Calculated properties

| Formula | Symmetry | System | Functional | Work function [eV] |
|---|---|---|---|---|
| ScPd3Sn | Cmcm | (010) surface plane | r2SCAN meta-GGA | 3.9 |